Crystal, Space group, System, Theory, Remark, Mean electron effective mass [m_e]
GeSb2Se2Te2, R3m, -, DFT-LDA, doubtful: the gap is so narrow that the bands may be inverted, 0.12
Cs2HF, R-3m, -, PBEsol+D3(BJ), -, 0.53
beta-H2CdO2, -, -, r2SCAN+D3(BJ), -, 0.33
Hf4Sr2PbBaO12, I4/mmm, -, DFT (PBEsol), -, 0.79
HgPbTe2, R3m, "ultrathin sheet, 1-layer slab", SCAN, -, 0.04
LaBa2SbO6, C2/m, -, rev-vdW-DF2, -, 0.60
GaTlSeTe, P3m1, "ultrathin sheet, 2L", DFT-LDA, -, 0.10
Nb3GaAl2N8, Pm, -, DFT-LDA, -, 0.91
BaSrZrSnO6, Pmmm, -, DFT (PBE), -, 0.40
Cd6S3TeSe2, P31m, -, revPBE, -, 0.09
3R-WS2, R3m, -, optB88-vdW, -, 0.61
NbTaLuLaO8, P2, -, TPSS, -, 2.52
BiPdRbCsAs, Amm2, -, DFT (PBE), -, 0.25
GaInSc3N5, R3m, -, r2SCAN meta-GGA, -, 0.56
K2Na2H4SeS3, Cm, -, mBJ, -, 0.60
ZnHgS2, P3m1, -, DFT-LDA, -, 0.07
Ca3AsPO8, R3m, -, r2SCAN meta-GGA, -, 0.53
WMoS2Se2, Pm, "sheet, 1 layer", GLLB-SC, -, 0.41
SnSSe, P3m1, "ultrathin sheet, 4L", PBE+D3(BJ), -, 0.36
BiSbTe3, R3m, "ultrathin sheet, 3L", PBE+D3(BJ), -, 0.09
Li3NaGe8N12, Cm, -, DFT (PBE), -, 0.29
AlGa3Sb2As2, Pm, -, DFT (PBEsol), doubtful: the gap is so narrow that the bands may be inverted, 0.03
In2SeS, Pmn21, -, DFT (PBEsol), -, 0.32
SnGeSSe3, Pm, -, SCAN, doubtful, 0.45